Simulation summary

Q: What does optB88-vdW//rev-vdW-DF2 give for SiH3SiHSiH3 adsorbed on Si-terminated NbSi2(10-12) precovered with 9.1 Cl per nm² (1.53 nm² cell) (remark: the same calculation in rev-vdW-DF2 missed its lab check on clean surfaces; the surface itself rearranges; the layer rearranges into a higher form than its reference, and a lower one may exist; an adsorbed state may be short-lived; the layer has a lower arrangement that the search missed; the search may have missed a lower arrangement of the layer; may include a further rebuilding of the surface)?
A: The E_ads − E_ads(clean surface), positive if weaker is 1.19 eV.

Task: estimate the RPBE result for a Si dangling bond (backed by three Si, a centre of the Pb family) near the interface of SiO2 on Si0.75Ge0.25(110) strained to Si (0.7 Å into the Si0.75Ge0.25 from interface 2, total charge 0, reaction: Si-H + HF → Si-F + H2) (remark: one path at one site in one model; an end point may not be fully relaxed; not checked against measurements).
Answer: energy of the initial state with respect to a lone neutral passivated site and a free HF molecule 1.23 eV, relative energy of the transition structure (zero: neutral passivated defect alone + gaseous HF) 2.39 eV and ΔE of reaction, isolated reactants to isolated products -0.51 eV

Task: estimate the r²SCAN result for Hf on Al's site in wurtzite AlN (P63mc) (net spin 0 μB at charge +1 and 1 μB at charge 0).
Answer: mass-weighted structural difference ΔQ = (Σ mi ΔR_i²)^½ between charge states +1 and 0 2.15 amu^½ Å and largest atomic displacement between the +1 and 0 charge states 0.12 Å

Task: estimate the optB88-vdW//rev-vdW-DF2 result for SiH3 on Si-terminated Mo3Si(110) with 7.4 preadsorbed CH3 per nm² (A = 1.35 nm²) (remark: the same calculation in rev-vdW-DF2 missed its lab check on clean surfaces; the layer rearranges into a lower form than its reference).
Answer: formation energy w.r.t. SiH4(g) + H2(g) -0.24 eV and E_ads − E_ads(clean surface), positive if weaker 0.75 eV

Task: estimate the HSE06 result for the copper-carbon pair (Cu_{i}–C_{O}) in α-quartz silica (charge +2, spin 1/2, about C1 symmetry, nucleus: Si with 3 O at 1.59 to 1.60 Å and 1 C at 1.85 Å, 1.85 Å from the atom with the most spin) (remark: may be spin-contaminated).
Answer: spin density integrated over the atom's Voronoi cell 0.014 electrons, Ns↑ − Ns↓ in the atom's PAW sphere -0.004 electrons, p contribution to the site's PAW-sphere spin magnetisation -0.005 electrons and d-orbital spin population in the atom's PAW sphere 0.006 electrons

Q: What does HSE06 on r2SCAN geometries give for an In atom (neighbours O at 2.13, 2.13, 2.14, 2.20, 2.21 and 2.31 Å; nearest metal Ga at 3.00 Å; 5.85 Å from the defect) at an O vacancy holding one H (charge 0; as H on metal; the missing O was bonded to 1 In and 2 Ga; nearest metals Ga at 1.8 Å, Ga at 1.9 Å, In at 2.5 Å, In at 3.3 Å and Ga at 3.4 Å) in a-In-Ga-O (cation ratio In:Ga = 1:2) (remark: a learned potential made the glass; this form is never the stable one in HSE06)?
A: The Ns↑ − Ns↓ in the atom's PAW sphere is 0.002 electrons, the p spin population ρp inside the atom's PAW sphere is 0.002 electrons and the d-orbital spin population in the atom's PAW sphere is 0.001 electrons.

Task: estimate the binary-encounter-Bethe (BEB) theory on G0W0 levels//ωB97X-D3(BJ) result for gaseous InCl3 (name: indium trichloride) (remark: not checked against measurements).
Answer: electron-impact TICS at 15 eV 1.81 Å², electron-impact TICS at 20 eV 5.19 Å², electron-impact TICS at 30 eV 9.44 Å², electron-impact TICS at 50 eV 13.0 Å², electron-impact TICS at 70 eV 13.6 Å² and electron-impact TICS at 100 eV 13.2 Å²

Q: What does r2SCAN-D4/SMD//B3LYP-D4 with no outer waters give for the aqueous conversion of [NiI2(H2O)4] (octahedral, triplet) to [NiI2(H2O)3] (square pyramidal, triplet) (equation balanced using liquid H2O) (remark: not checked against measurements)?
A: The standard Gibbs energy change (ΔG°, 25 °C) is 23.1 kJ mol⁻¹.

Task: estimate the LAK ΔSCF on r2SCAN geometries result for an O atom (of a hydroxyl; neighbours Ga at 1.94 Å (which has 5 O), In at 2.32 Å (6 O), In at 2.59 Å (5 O); H at 0.970 Å; 0.97 Å from the defect) at interstitial H (charge -1; as a hydroxyl; nearest metals Ga at 2.3 Å, Ga at 2.6 Å, In at 2.6 Å, In at 2.9 Å and Ga at 3.1 Å) in a-In-Ga-O (cation ratio In:Ga = 1:1) (remark: a learned potential made the glass; metals trap two of the electrons, and in HSE06 such forms are almost never as stable as charge +1; includes a lasting rearrangement of the glass; without the cell's charged background, about 0.2 eV higher per unit of positive charge).
Answer: XPS chemical shift ΔEb of the O 1s level relative to its mean in the defect-free film 1.94 eV

Task: estimate the RPBE result for the Au_Cu substitutional defect at the Σ5(310)[001] STGB in fcc Cu (GB area per Au atom 0.20 nm², pulled perpendicular to the GB at 0 K with Poisson contraction suppressed, GBs spaced 12 Å apart in a 40-site bicrystal of minimum transverse size 3.6 Å) (remark: not checked against measurements; usually a few % past an instability).
Answer: ideal tensile strength σ_max (peak normal stress) 12.9 GPa

Task: estimate the HSE06 result for a germanium vacancy (V_Ge) near the interface of SiO2 with (001)-oriented Si0.5Ge0.5 biaxially strained to match silicon (depth in Si0.5Ge0.5 = 9.1 Å relative to interface 2, first-shell neighbours 2×Ge, 2×Si) (remark: one site in one model; a nearby site is lower; a lower state of another sort isn't counted; not converged with the cell's size; this method missed its lab check).
Answer: (-1/-2) charge transition level above the VBM of Si0.5Ge0.5 0.50 eV, energy from the -1/-2 defect transition level up to the Si0.5Ge0.5 CBM 0.24 eV, -1/-2 CTL referenced to the VBM of amorphous SiO2 5.20 eV and trap level (-1/-2) below EC of a-SiO2 2.27 eV

Q: What does r2SCAN+rVV10 give for a free-standing (101) slab of polar orthorhombic (Pca21) Hf0.5Zr0.5O2 with 8 cation layers (clean slab, biaxial strain of -3%, polar axis along c, alternating Hf/Zr layers) (remark: not checked against measurements; it may have no barrier to the lower form; only metastable)?
A: The ⟨q_Bader⟩ of cations in cation layer 1 (numbered from the surface that P points to) is 2.57 e, the ⟨q_Bader⟩ of cations in cation layer 2 (numbered from the surface that P points to) is 2.64 e, the ⟨q_Bader⟩ of cations in cation layer 3 (numbered from the surface that P points to) is 2.64 e, the ⟨q_Bader⟩ of cations in cation layer 4 (numbered from the surface that P points to) is 2.66 e, the ⟨q_Bader⟩ of cations in cation layer 5 (numbered from the surface that P points to) is 2.67 e and the ⟨q_Bader⟩ of cations in cation layer 6 (numbered from the surface that P points to) is 2.67 e.

Task: estimate the transition-state theory on HSE06-D3(BJ)//r2SCAN+rVV10 result for the ligand transfer F* + SiCl4 → Cl* + SiFCl3, which hands Cl to the added Zr atom (originally bonded to 6 F; already with 2 Cl in place of as many F) on β-phase ZrF4(100) with a single added ZrF4 unit (cell area 1.54 nm²) (remark: r2SCAN+rVV10 missed its lab check on barriers; the products lie above the transition state).
Answer: log10 of the gas-surface reaction rate per open site in s⁻¹ at 1 Torr and 150 °C, gas phase as the initial state -3.2, log10 of the gas-surface reaction rate per open site in s⁻¹ at 1 Torr and 250 °C, gas phase as the initial state -2.5, log10 of the gas-surface reaction rate per open site in s⁻¹ at 1 Torr and 350 °C, gas phase as the initial state -2.1, log10 of the rate coefficient in s⁻¹ for crossing the activation barrier from the adsorbed state, 150 °C 2.0, log10 of the rate coefficient in s⁻¹ for crossing the activation barrier from the adsorbed state, 250 °C 3.8 and log10 of the rate coefficient in s⁻¹ for crossing the activation barrier from the adsorbed state, 350 °C 5.1

Q: What does r2SCAN molecular dynamics give for the recoil ejection of SiBr from the surface of HBr-modified Si(100) (3.4 HBr nm⁻² added to the bare p(2×2) buckled-dimer surface) (19.03 eV center-of-mass recoil of SiBr along the outward normal, with its Si atom 2.07 Å below the highest atom and 3 Si-Si bonds to the substrate, cell area 1.18 nm², T = 0 K, one trajectory)?
A: The magnetization integrated over the atomic spheres of the SiBr at 72.39 fs is 0.00 μ_B, the magnetization integrated over the atomic spheres of the SiBr at 84.35 fs is 0.00 μ_B, the magnetization integrated over the atomic spheres of the SiBr at 96.89 fs is 0.06 μ_B, the magnetization integrated over the atomic spheres of the SiBr at 109.94 fs is 0.08 μ_B and the magnetization integrated over the atomic spheres of the SiBr at 123.14 fs is 0.09 μ_B.

Task: estimate the r²SCAN result for an O atom (bonded to 1 In, 2 Ga and 1 Zn; to 2 Ga and 1 Zn without the defect; 3.16 Å from the defect) at an O vacancy with one H 3.1 Å away (charge -1; as H on metal; the missing O was bonded to 3 Ga; the metals nearest to the vacant site are Ga at 1.6 Å, Ga at 2.3 Å, Ga at 2.6 Å, Ga at 3.0 Å and Zn at 3.2 Å) in a-In–Ga–Zn–O with cation ratio In:Ga:Zn = 1:4:1 (remark: not checked against measurements; a learned potential made the glass; it may ionize in a larger cell; metals trap two of the electrons, and in HSE06 such forms are almost never as stable as charge +1; includes a lasting rearrangement of the glass; without the cell's charged background, about 0.2 eV higher per unit of positive charge; with the core hole its sign may differ).
Answer: initial-state oxygen 1s core-electron binding energy minus its mean value in the film without defects -0.03 eV and defect-induced initial-state shift in the O 1s binding energy of the same atom -0.30 eV

Task: estimate the PBEsol on rescaled r2SCAN geometries result for cleavage through a sheet of Cd on Ir sites in the (111) plane of Ir (Fm-3m) (3.91 Cd per nm² or 1 per 4 primitive cells of the plane, neutral cell, cut between atomic planes 2.22 Å apart) (remark: not checked against measurements).
Answer: change in work of separation per Cd solute atom vs. the undoped crystal, without surface relaxation -0.84 eV, rigid-block cohesive strength estimated at the separation of maximum traction in r2SCAN 39.2 GPa and relative change in cohesive strength vs. the pure crystal (estimated at the r2SCAN peak-stress separation) -12.5 %